Computed values

1. aqueous conversion of [AsO2(HPO4)(OH)]²⁻ (tetrahedral, singlet, ligand bound by 1 phosphoryl O, protonated at phosphoryl O) to [As(PO4)(OH)4]²⁻ (trigonal bipyramidal, singlet, ligand bound by 1 phosphoryl O), balanced by liquid water; ligand, in any protonation state: phosphate: LC-ωPBE-D3(BJ)/SMD//B3LYP-D4 with no outer waters (remark: not checked against measurements) standard Gibbs energy difference (products − reactants) at 25 °C 26.1 kJ/mol
2. Os<sub>2</sub>Al<sub>3</sub> (space group I4/mmm), free-standing 0.36 nm thick (101) film, 6 atomic layers, both faces Al-terminated and cut 0.59 Å above the next Al layer, 300 K, current along [1-1-1]: r²SCAN (remark: not checked against measurements) Sharvin conductance per unit width with E<sub>F</sub> shifted by -0.2 eV 0.893 G₀/nm, Sharvin conductance per unit width with E<sub>F</sub> shifted by -0.1 eV 1.09 G₀/nm, Sharvin conductance per unit width with E<sub>F</sub> shifted by +0.1 eV 1.36 G₀/nm, Sharvin conductance per unit width with E<sub>F</sub> shifted by +0.2 eV 0.989 G₀/nm
3. W(110)/a-Al<sub>2</sub>O<sub>3</sub>/W(110), W atom (bonded to 1 O at 2.12 Å and 10 W at 2.67 to 3.23 Å; in the electrode's outer plane) in a stack: LAK ΔSCF on r2SCAN geometries (remark: atoms' shifts narrowly missed their lab check; one small model of the interface; the stack has a lower, rebuilt form) Fermi-level-referenced W 4f7/2 binding energy (calibrated with one measured line) 31.28 eV, W 4f BE shift vs. the electrode-interior average 0.10 eV
4. PFO adsorbed on Co(0001): r2SCAN+rVV10//rev-vdW-DF2 (remark: the same calculation in rev-vdW-DF2 missed its lab check) formation energy (gas-phase reference states: H<sub>2</sub>O, PH<sub>3</sub>, HF, H<sub>2</sub>) -1.93 eV